When CrMnBa2P4O14 in P1, #1 is calculated with N12 (remark: doubtful: it includes the strain energy of another functional's geometry), the energy of mixing from BaCrP2O7 and BaMnP2O7 in the P-1 structure is 2.018 meV/atom.